Calculated properties

Compound  Space group  System  Functional  Remark  Density of states within about 0.2 eV of the Fermi level [states/eV per atom]
BiZnPd5  #123  +3% biaxial strain in the (001) plane, other dimensions held  DFT-LDA  doubtful  0.641